Computed values

We ran PBE0-D3(BJ) on gaseous TeH(tBu) and found that its dipole moment is 1.63 D, its HOMO energy is -6.00 eV, its computed HOMO-LUMO gap is 5.25 eV, its zero-point energy is 335.6 kJ/mol, its standard entropy at 298 K is 361 J/(mol K) and its harmonic wavenumber of the strongest infrared band is 1179 cm-1.

We ran r2SCAN+rVV10 on the reaction HfCp2Cl2 → Hf(C5H5)2Cl* + Cl* (HfCp2Cl2 = dichlorobis(cyclopentadienyl)hafnium) at a full inhibitor layer of bis(dimethylamino)dimethylsilane (bound by SiMe2(NMe2)2 → SiC4H12N* + C2H6N*; 1.3 per nm²) on clean (110) facet of W (1.48 nm² supercell) (remark: its electronic state is in doubt; the inhibitors move aside, over an unknown barrier) and found that its reacting Hf-Cl distance at the transition state is 3.35 Å and its reacting Cl-W distance at the transition state is 3.01 Å.

When polar orthorhombic (Pca21) HfO2 ((011) film at -1% biaxial strain, single domain, axis 1 the long one and 3 along the polarization as counted from fluorite) is calculated with GGA-PBEsol (remark: not checked against measurements), the elastic constant C44 is 92 GPa, the elastic constant C55 is 99 GPa and the elastic constant C66 is 140 GPa.

We ran LAK on r2SCAN geometries on an O atom (bonded to 1 In, 1 Ga and 1 Zn at 1.86 to 2.20 Å) in a-InGaZnO₄ at a low density of 4.75 g/cm³ (defect-free quenched configuration #8) (remark: such values missed their lab check; a learned potential made the glass) and found that its quadrupole coupling C_Q of ¹⁷O is 4.13 MHz.

We ran rev-vdW-DF2 on an ordered monolayer of the amine C6H7N (R-NH2 → RNH2*, R = phenyl) on clean Cu(111) single-crystal surface (remark: not checked against measurements; a small difference, which magnifies errors; at one density or more, not every molecule is bonded to the surface) and found that its reaction energy per added molecule (on going from 3.64 to 4.55 per nm², negative if favourable) is -0.8 eV and its reaction energy per added molecule (on going from 4.55 to 5.21 per nm², negative if favourable) is 0.5 eV.

When MoOCl₄* dissociation to MoOCl₃* + Cl* on O/Mo(110) with 5.3 O atoms/nm² (surface cell area 1.12 nm²) is calculated with harmonic transition-state theory on optB88-vdW//rev-vdW-DF2 (remark: the same calculation in rev-vdW-DF2 missed its lab check on clean surfaces' barriers; the layer rearranges into a higher form than its reference, and a lower one may exist; an adsorbed state may be short-lived; it may split as it lands), the log10 of the forward rate constant in s⁻¹ (200 °C) is 12.2, the log10 of the forward rate constant in s⁻¹ (300 °C) is 12.3 and the log10 of the forward rate constant in s⁻¹ (400 °C) is 12.3.

When the oxidative attack of peracetic acid on the Ge–Si bond of GeH(SiH₃)(OH)–SiH₃ (a cluster mimicking SiGe) in aqueous medium (stepwise oxidation mechanism, 3 additional explicit waters, etchant concentration 1 mol/L) is calculated with ωB97M-V/SMD//B3LYP-D4 (remark: this method missed its lab check; ωB97M-V's barriers for Ge and SiGe are far above those from measured etch rates), the gas-phase electronic part of the Gibbs energy barrier at 25 °C is 45.7 kJ/mol, the continuum solvation part of the Gibbs energy barrier at 25 °C is -30.2 kJ/mol, the zero-point part of the Gibbs energy barrier at 25 °C is 3.7 kJ/mol, the thermal enthalpy part of the Gibbs energy barrier at 25 °C is -2.6 kJ/mol and the entropic (-TΔS) part of the Gibbs energy barrier at 25 °C is 59.5 kJ/mol.

We ran PBEsol (partly with r2SCAN force constants) + T-matrix and Boltzmann transport on As at the Ga position (As_{Ga}) in zincblende GaP [F-43m] (electrically neutral, 1x10^20 defects/cc) (remark: the same calculation in r2SCAN missed its lab check; from a small supercell, whose images affect the defect strongly; the force constants are rough) and found that its lattice thermal conductivity at 300 K (free paths limited by boundaries to 20 nm) is 5.93 W/(m K), its lattice thermal conductivity at 300 K (free paths limited by boundaries to 100 nm) is 11.2 W/(m K) and its lattice thermal conductivity at 300 K (free paths limited by boundaries to 1000 nm) is 17.1 W/(m K).

When the reaction CH2CNC* → CH2C* + CN* on Al-terminated RuAl(100) is calculated with RPBE//rev-vdW-DF2 (remark: not checked against measurements), the reaction energy (each species adsorbed separately) is -0.21 eV.

When Hf₀.₅Zr₀.₅O₂ (polar orthorhombic Pca2₁) doped with Gd on 6.25% of the cation sublattice and charge-balanced by vacancies on 1.56% of O sites (ε = -1% (biaxial), (001) film, Hf₁₅Zr₁₅Gd₂O₆₃ SQS supercell, uniform P reversal, spacer and polar layers trading places) is calculated with HSE06 on r2SCAN+rVV10 geometries (remark: 4f levels left out), the computed band gap (at the transition state) is 5.16 eV.

We ran r2SCAN meta-GGA on an O atom (bonded to 4 In; 3.04 Å from the defect) at an O vacancy holding one H (charge -1; as H on metal; the missing O was bonded to 1 In, 1 Ga and 1 Zn; nearest metals Ga at 1.4 Å, In at 1.8 Å, Zn at 2.2 Å, In at 3.2 Å and Zn at 3.3 Å) in amorphous indium gallium zinc oxide with an atomic ratio of In:Ga:Zn = 4:2:3 (remark: such values missed their lab check; a learned potential made the glass; it may ionize in a larger cell; metals trap two of the electrons, and in HSE06 such forms are almost never as stable as charge +1) and found that its quadrupole coupling C_Q of ¹⁷O is -2.74 MHz and its field-gradient asymmetry η is 0.14.

We ran DFT-LDA on wurtzite GaN with O on 6.25% of the anion sites and compensating vacancies on 2.08% of the cation sites (stress-free, Ga47N45O3 cell, uniform polarization reversal through the layered hexagonal structure) and found that its spontaneous polarization (half the charge switched along c) is 132.2 μC/cm².